Ga7As3Sb4 [P1], neutral Ga vacancy (site 4 of 7), 28-atom cell
functional: PBEsol
calculated energy of the lowest unoccupied state relative to the highest occupied state: 0.000 eV

RuGeS [Pmn2₁], neutral Sᵢ, 24-atom cell
functional: MS2
calculated energy of the lowest unoccupied state relative to the highest occupied state: 0.150 eV

Li₄PbSe₂I₂ [P4/mmm], Sb_Se, 12.5% Sb
functional: AM05
calculated energy of the lowest unoccupied state relative to the highest occupied state: 0.079 eV

wurtzite cadmium oxide [P6₃mc], Ag_Cd, under -1% of biaxial strain in the (0001) plane, 12.5% Ag
functional: r2SCAN0
remark: doubtful: the step to a band edge, which was taken from another method's bands, may not hold here
calculated energy of the lowest unoccupied state relative to the highest occupied state: 0.000 eV

W2SSe3 [P-6m2], Te substituting for Se (site 3 of 3), 1 in 18
functional: r2SCAN+D3(BJ)
calculated energy of the lowest unoccupied state relative to the highest occupied state: 0.537 eV

Li3BN2 [I41/amd], C substituting for N, 1 in 8
functional: RPBE
calculated energy of the lowest unoccupied state relative to the highest occupied state: 0.124 eV

Li2SrHfGe2 [P-62m]
functional: revTPSS
calculated energy of the lowest unoccupied state relative to the highest occupied state: 0.000 eV

ReAg₂Cl₆ [R3̄]
functional: HSEsol
calculated energy of the lowest unoccupied state relative to the highest occupied state: 2.255 eV
maximum atom-resolved spin moment: 2.577 Bohr magnetons